Calculated properties

| Compound | Space group | Theory | Remark | Result |
|---|---|---|---|---|
| B3NP2 | Imm2 | M11-L | - | hole conductivity effective mass (directional harmonic mean) 0.294 m_0 |
| Ag₃CuRb₂Fr₂Te₄ | Cm, monoclinic | r2SCAN meta-GGA | - | hole conductivity effective mass (directional harmonic mean) 0.183 m_0; maximum zone-centre phonon frequency ω_max of the modelled cell 155.9 cm-1; E_mix (ref. FrRbAg₂Te₂ and FrRbCu₂Te₂, both P-3m1) 10.03 meV per atom |
| PbSn2Se2Te | P3m1 | HSE06 hybrid DFT | doubtful: the gap is so narrow that the bands may be inverted | hole conductivity effective mass (directional harmonic mean) 0.070 m_0 |
| Al₂MgTe₄ | P-42m, tetragonal | DFT (PBEsol) | doubtful | hole conductivity effective mass (directional harmonic mean) 0.684 m_0 |
| Mg3Te2S | Cm | rVV10 | doubtful | hole conductivity effective mass (directional harmonic mean) 0.476 m_0 |
| CuK₃O₂ | Ibam, orthorhombic | DFT (PBEsol) | doubtful | hole conductivity effective mass (directional harmonic mean) 7.635 m_0 |
| ordered Zn₀.₅Cd₀.₅Se₀.₅Te₀.₂₅S₀.₂₅ | P1, triclinic | DFT (PBEsol) | - | hole conductivity effective mass (directional harmonic mean) 0.192 m_0; polycrystalline shear modulus in the Voigt-Reuss-Hill approximation 20.94 GPa; polycrystalline Young's modulus (Hill) 55.95 GPa; Poisson's ratio (Hill) 0.336; longitudinal wave speed c_L in a polycrystal 3.933 km s⁻¹ |
| Rb₅CsOTe₂ | Cm, monoclinic | r²SCAN+D3(BJ)-ATM | doubtful | hole conductivity effective mass (directional harmonic mean) 5.442 m_0 |
| ordered In₀.₅Ga₀.₅Se | Cc, monoclinic | r²SCAN+D4 | - | hole conductivity effective mass (directional harmonic mean) 0.482 m_0 |
| Sc4PN3 | Pm-3m | HISS | doubtful: the gap is so narrow that the bands may be inverted | hole conductivity effective mass (directional harmonic mean) 0.113 m_0 |
| BaSiSe3 | C2/m | r²SCAN-L | doubtful | hole conductivity effective mass (directional harmonic mean) 1.091 m_0 |
| CaSrPCl | P3m1, trigonal | DFT (PBEsol) | doubtful | hole conductivity effective mass (directional harmonic mean) 1.340 m_0 |
| Li2BeSi | F-43m | mTASK | - | hole conductivity effective mass (directional harmonic mean) 0.126 m_0 |
| ScLuCCl₂ | P2/m, monoclinic | r²SCAN+D3(BJ) | - | hole conductivity effective mass (directional harmonic mean) 0.885 m_0; maximum zone-centre phonon frequency ω_max of the modelled cell 598.4 cm-1; E_mix (ref. Lu₂CCl₂ and Sc₂CCl₂, both R-3m) 8.798 meV per atom |
| Al2Se2Te | I41md | DFT-LDA | - | hole conductivity effective mass (directional harmonic mean) 1.482 m_0 |
| gallium orthovanadate | Cmcm, orthorhombic | AM05 | - | hole conductivity effective mass (directional harmonic mean) 1.753 m_0 |